First-principles data

crystal  case  theory  remark  ⁶⁹Ga isotropic hyperfine coupling constant [MHz]  principal value of A(⁶⁹Ga) with the smallest magnitude [MHz]  intermediate-magnitude ⁶⁹Ga A-tensor principal component [MHz]  largest-magnitude ⁶⁹Ga A-tensor principal component [MHz]
InGaZnO4 (amorphous, low density, 5.53 g/cm³)  Ga atom (neighbours O at 1.78, 1.86 and 1.89 Å; nearest metal In at 2.89 Å; 1.71 Å from the defect) with the most spin in its sphere at an O vacancy (charge +1; the missing O was bonded to 1 In and 2 Ga; nearest metals Ga at 1.7 Å, In at 1.8 Å, Ga at 2.5 Å, Zn at 3.4 Å and In at 3.4 Å)  DFT (r2SCAN)  not checked against measurements; a learned potential made the glass; this method's Ga and In couplings were 30 to 70% too small in two measured radicals; the isotropic part lacks core polarization; this form is never the stable one in HSE06  1159  1099  1102  1277
amorphous Ga2O3  Ga atom (neighbours O at 1.82, 1.83, 1.87 and 1.88 Å; nearest metal Ga at 2.99 Å; 4.13 Å from the defect) at an O vacancy holding one H (charge 0; as H on metal; the missing O was bonded to 3 Ga; nearest metals Ga at 1.2 Å, Ga at 1.8 Å, Ga at 2.5 Å, Ga at 3.1 Å and Ga at 3.2 Å)  DFT (r2SCAN)  not checked against measurements; a learned potential made the glass; this method's Ga and In couplings were 30 to 70% too small in two measured radicals; the isotropic part lacks core polarization; this form is never the stable one in HSE06  43.9  41.9  42.7  47.0